First-principles data

Crystal, System, Functional, Remark, Shortest bond length Ta-N [Å], Longest bond length Ta-N [Å], Bond length Ta-W (to the surface) [Å], Height above the adsorbate-free surface's top heavy atom [Å]
uncovered (110) face of tungsten, "Ta atom (in C8H24N4Ta; bonded to 4 N, and to W of the surface) of the adsorbed product of the step Ta(NMe2)5 → Ta(NMe2)4* + NMe2*, adsorbed at a surface density of 0.88 × 10¹⁴ per cm²", r2SCAN+rVV10, the product may have lower forms, 2.05, 2.15, 2.82, 2.6